1. TaMo3Se7Te in P3m1, neutral Mo vacancy (site 1 of 3), 36-atom cell: r2SCAN+rVV10 electronic DOS in a window of about ±0.4 eV centered on the Fermi energy 0.375 states/eV per atom
2. Y3Ca5S8 in R-3m, neutral V_Ca center (site 2 of 3), 32-atom host supercell: HSEsol electronic DOS in a window of about ±0.4 eV centered on the Fermi energy 0.215 states/eV per atom
3. HfZrIr2Sn2 in Pmn21: LDA electronic DOS in a window of about ±0.4 eV centered on the Fermi energy 0.496 states/eV per atom
4. Al3Ti in I4/mmm: LDA electronic DOS in a window of about ±0.4 eV centered on the Fermi energy 0.389 states/eV per atom